Computed values

Crystal  Symmetry  System  Method  Remark  Result  measured
ordered AlP0.5As0.5(11-20) surface  #160  5.9-Å-thick slab  GGA-PBE  -  electron affinity 5.13 eV  -
wurtzite MgTe  -  neutral magnesium vacancy, -0.75% biaxial strain in the (0001) plane, 36-atom supercell  GGA-PBE  doubtful  net spin moment of the cell 2 μB  -
Al2Ga4AsN3P2  #5  -  PET-OMAD-S (machine-learned potential)  -  energy of formation -0.48 eV per atom  -
SnCs2I6  #225  -  HSE03  -  theoretical widest gap near the Fermi level 2.400 eV; theoretical gap between filled and empty levels 0.841 eV  -
SnMg2S3(010) surface  #71  11.0-Å-thick slab  SevenNet-l3i5 (machine-learned potential)  -  surface energy 0.11 J/m²  -
Cs2Mg2Br3I3  P-6m2  Al substituting for Mg, 1 in 6  LDA  doubtful: it includes the strain energy of another functional's geometry  substitution energy 2.52 eV  -
PbZnS2  R3m  -  r²SCAN  -  mean electron mass 0.33 electron masses  -
ordered Al0.75In0.25P0.5Sb0.5(010) surface  #8  8.4-Å-thick slab  PET-OMat-S+D3(BJ) (machine-learned potential)  -  surface energy 0.79 J/m²  -
BiTeI  P3m1  sheet, 2 layers  PBE+D4  -  theoretical band gap 1.24 eV  bulk BiTeI (P3m1): optical gap 0.45 eV (295 K, indirect edge, includes participating phonon energy, absorption edge)
ZrPCl  P3m1  O substituting for Cl, under +2.4% of biaxial strain in the (0001) plane, 1 in 9  HSE03  doubtful  net spin moment of the cell 1 μB  -
MnP-type CrP(001) surface  -  8.9-Å-thick slab  GGA-PBE  doubtful  net moment 0.40 μB per atom  -
ordered GeS0.25Se0.25Te0.5  #6  -  rev-vdW-DF2  -  lattice constant a 4.467 Å; lattice constant b 4.010 Å; lattice constant c 11.37 Å; density 5.355 g/cm³; mean distance to the nearest neighbour 2.581 Å; β of the conventional cell 90.58 °  -